Simulation summary

formula  space group  system  method  remark  result
Sc4Ni3In  C2/m  -  DFT (r2SCAN)  doubtful: the k-mesh, or the interpolation on it, may be too coarse  lattice constant a 7.974 Å; lattice constant b 4.613 Å; lattice constant c 7.964 Å
SnGe<sub>2</sub>  Pmm2  Bi<sub>Sn</sub> (site 2 of 4), substitution level 1/8  DFT (r2SCAN)  -  lattice constant a 4.241 Å; lattice constant b 4.254 Å; lattice constant c 18.15 Å; mean distance from the doped site to its 4 nearest neighbours 2.829 Å; change in volume per atom 1.834 %